Calculated properties

- BiSbOS2 in P4/nmm: r²SCAN+rVV10 density 6.57 g/cm³
- RhNi2Ca2Ge2 in Pmma: DFT (r2SCAN) reflectance (450 nm) 50 %, reflectance (550 nm) 53 %, reflectance (633 nm) 56 %, reflectance (650 nm) 56 %
- In4Pd2MgY in Amm2: DFT (r2SCAN) mean Bader charge (Y) 1.67 e, mean Bader charge (Mg) 1.52 e, mean Bader charge (Pd) -1.33 e, mean Bader charge (In) -0.13 e
- C10H28ClN5O11S in C2: r²SCAN+rVV10 mean Bader charge (C) 0.47 e, mean Bader charge (H) 0.29 e, mean Bader charge (O) -1.13 e, mean Bader charge (N) -0.74 e, mean Bader charge (S) 4.06 e, mean Bader charge (Cl) -0.77 e
- C10H10Br2Cu2N2 in P-1: r²SCAN+rVV10 elastic constant (C24) -4.6 GPa, elastic constant (C25) -0.9 GPa, elastic constant (C26) -3.4 GPa, elastic constant (C34) -12.4 GPa, elastic constant (C35) -2.9 GPa, elastic constant (C36) 4.5 GPa
- V5S4 in I4/m: hybrid DFT (HSE06) electron effective mass 1.20 m_e
- AgRuLa2 in P4/mmm: DFT (r2SCAN) permittivity at 633 nm (ε1) 5.4, permittivity at 633 nm (ε2) 20
- Ac2MgMnS6 in P21/c: DFT (r2SCAN) sizes of spin moments (with spin-orbit coupling, Mn) 3.08 μB, net spin moment (with spin-orbit coupling) 3.00 μB per formula unit
- SnSrS3 in R-3: r²SCAN+rVV10 shifted to the HSE06 gap onset of direct absorption at 1 per μm 2.95 eV, computed onset above band gap 0.37 eV, onset of direct absorption at 10 per μm 3.11 eV, direct absorption at 589 nm 0.00 per μm, efficiency of an ideal solar cell 0.5 μm thick by direct absorption 5.2 %
- ZrSc3 in Pmmn: DFT (r2SCAN) volume 24 Å³/atom
- RhZrB4 in Pbam: DFT (r2SCAN) colour CIELAB (L*) 75, colour CIELAB (a*) -1, colour CIELAB (b*) 3, colour CIELAB (C*) 3
- PuBr2Cl2 in Cmmm: r²SCAN+rVV10 field gradient Vzz (Br) -16.9 ×10²¹ V/m², field gradient's asymmetry (Br) 0.17, quadrupole coupling size (Br) 126 MHz, highest NQR line (Br) 63.3 MHz, field gradient Vzz (Cl) 4.16 ×10²¹ V/m², field gradient's asymmetry (Cl) 0.85
- EuCs2F6 in P-3m1: DFT (r2SCAN) computed least direct gap 0.66 eV
- Sn2InSc in P4/mmm: DFT (r2SCAN) computed band gap with spin-orbit coupling 0.00 eV
- In2Ca8SiN4 in Ibam: DFT (r2SCAN) energy above hull 0.0 meV/atom, cohesive energy 4.03 eV/atom, density 3.11 g/cm³
- ordered Ba0.5Ca0.5PdAs in P-3m1: DFT (r2SCAN) elastic constant (C11) 139 GPa, elastic constant (C12) 81.1 GPa, elastic constant (C13) 38.1 GPa, elastic constant (C33) 83.6 GPa, elastic constant (C44) 27.9 GPa, elastic constant (C14) 5.9 GPa
- IrRhCrV in Pmmm: DFT (r2SCAN) reflectance (450 nm) 64 %, reflectance (550 nm) 66 %, reflectance (633 nm) 66 %, reflectance (650 nm) 66 %
- Pd2Ta4N in Fd-3m: DFT (r2SCAN) plasma frequency 1.96 eV, rms Fermi velocity 1.98 ×10⁵ m/s, resistivity times mean free path 27.8 ×10⁻¹⁶ Ω m²
- Ga3Rh4ScLa2 in P-4m2: DFT (r2SCAN) colour CIELAB (L*) 77, colour CIELAB (a*) -2, colour CIELAB (b*) 0.00, colour CIELAB (C*) 2
- Zn2Pd8Ti in C2/m: DFT (r2SCAN) nearest neighbours (Pd–Zn) 2.59 Å, nearest neighbours (Ti–Pd) 2.64 Å
- Au2Pt2Pd3 in P-1: DFT (r2SCAN) electrons per atom (filled shells, Pd 4d) 9.3, band centre from the Fermi level (filled shells, Pd 4d) -2.37 eV, electrons per atom (filled shells, Pt 5d) 9.0, band centre from the Fermi level (filled shells, Pt 5d) -2.76 eV, electrons per atom (filled shells, Au 5d) 9.7, band centre from the Fermi level (filled shells, Au 5d) -4.14 eV
- Ce2RbBr6 in C2/c: r²SCAN+U shifted to the HSE06 gap computed onset above band gap 0.00 eV, onset of direct absorption at 10 per μm 0.95 eV, direct absorption at 589 nm 1.9 per μm, efficiency of an ideal solar cell 0.5 μm thick by direct absorption 21.7 %
- ZnZrGe in P4/nmm: DFT (r2SCAN) field gradient Vzz (Zr) 0.49 ×10²¹ V/m², field gradient's asymmetry (Zr) 0.00, quadrupole coupling size (Zr) 2.10 MHz, highest NQR line (Zr) 0.630 MHz, field gradient Vzz (Zn) -2.10 ×10²¹ V/m², field gradient's asymmetry (Zn) 0.00
- Rh3MoMg2 in P4/mmm: DFT (r2SCAN) reflectance (450 nm) 56 %, reflectance (550 nm) 60 %, reflectance (633 nm) 65 %, reflectance (650 nm) 65 %
- Al4InRhY in P4/mmm: DFT (r2SCAN) absorption of a small sphere in water (400 to 700 nm) 14 μm²/μm³, absorption of a small sphere in water (700 to 1350 nm) 6.5 μm²/μm³
- Ni(SeO3)2 in P21/c: r²SCAN+U formation energy -0.8 eV/atom
- Ti8Al4CN3 in P-3m1: DFT (r2SCAN) wavelength (dip in reflectance) 650 nm, reflectance (dip in reflectance) 43 %
- NpYBa2S6 in P2_1/c: hybrid DFT (HSE06) computed least direct gap 1.79 eV
- TlOsSc2 in P4/mmm: DFT (r2SCAN) colour CIELAB (L*) 78, colour CIELAB (a*) 1, colour CIELAB (b*) 5, colour CIELAB (C*) 5
- CaCe2S2F4 in I4/mmm: DFT (r2SCAN) computed least direct gap 0.27 eV
- Hg2AsF3 in P-1: r²SCAN+rVV10 mean Bader basin volume (Hg) 31.3 Å³, mean Bader basin volume (As) 15.6 Å³, mean Bader basin volume (F) 14.9 Å³
- Au3AgSr2 in Cm: DFT (r2SCAN) electrons per atom (filled shells, Ag 4d) 9.9, band centre from the Fermi level (filled shells, Ag 4d) -4.93 eV, electrons per atom (filled shells, Au 5d) 9.8, band centre from the Fermi level (filled shells, Au 5d) -4.47 eV